DFT results

Formula & Symmetry & Theory & Calculated E_gap [eV] \\
\hline
gaspéite (nickel carbonate) & - & rev-vdW-DF2 & 1.54 \\
Cs2SnI6 & Fm-3m & B3LYP & 1.49 \\